Simulation summary

* GaNb4S8 in F-43m, (111) surface, ending in Ga over S: DFT (r2SCAN) work function 5.4 eV
* Mn-V-Al compound Mn2VAl in Fm-3m, no. 225, (111) surface, a half layer of Mn termination above V: DFT (r2SCAN) work function 3.9 eV
* BiSc6S3 (bismuth scandium sulfide) in P21/m, no. 11, (100) surface, Bi termination above Sc: DFT (r2SCAN) work function 3.4 eV
* Mo2CrB2 in P4/mbm, (100) surface, ending in half a plane of Cr over B: DFT (r2SCAN) work function 4.3 eV
* Y-Pt-In compound YPt2In in P63/mmc, no. 194, (0001) surface, a half layer of Pt termination above Y: DFT (r2SCAN) work function 3.6 eV
* Mn-Pd compound Mn3Pd7 in C2/m, no. 12, (010) surface, Mn3Pd7 termination above Mn3Pd7: DFT (r2SCAN) work function 4.6 eV
* Eu-Au-In compound EuAuIn4 in Cmcm, no. 63, (001) surface, In termination above EuAuIn: DFT (r2SCAN) work function 3.9 eV
* Sc-Rh-Cu-Ga compound Sc2RhCuGa4 in Amm2, no. 38, (001) surface, Sc termination above 2 Ga and Rh: DFT (r2SCAN) work function 3.5 eV